According to HSE06 on r2SCAN geometries, an In atom (neighbours O at 2.00, 2.10, 2.12, 2.18 and 2.22 Å; nearest metal Ga at 3.06 Å; 2.76 Å from the defect) at interstitial H (charge +1; as a hydroxyl; nearest metals Zn at 2.5 Å, In at 2.8 Å, In at 2.8 Å, Ga at 3.0 Å and In at 3.1 Å) in amorphous InGaZnO4 (cooled at 270 K/ps) (remark: such values missed their lab check, which had only other elements; a learned potential made the glass) has a ¹¹⁵In nuclear quadrupole coupling constant (C_Q) of -207 MHz and a quadrupolar asymmetry of 0.81.